Crystal; Symmetry; Case; Functional; Result
Mo2C; Pbcn, #60; Fe in an interstitial position (Fe_i); r2SCAN; "net Bader charge of iron -0.13 e; local magnetic moment on Fe 1.88 μ_B; relaxation volume 12.0 Å³; minimum Fe-C distance 2.21 Å; minimum Fe-Mo distance 2.33 Å"
Ta2N; P-31m; interstitial Fe; r2SCAN; "net Bader charge of iron -1.14 e; local magnetic moment on Fe 0 μ_B; relaxation volume 11.2 Å³; minimum Fe-Ta distance 2.29 Å; minimum Fe-N distance 2.56 Å"
Pd2Si; P-62m; Fe migration by the interstitial mechanism; r2SCAN; "net Bader charge of the Fe atom in the transition state 0.62 e; magnetic moment of Fe at the transition state 3.08 μ_B; relaxation volume ΔV_rel at the transition state 25.5 Å³; minimum Fe-Si distance at the transition state 2.50 Å; minimum Fe-Pd distance at the transition state 2.54 Å"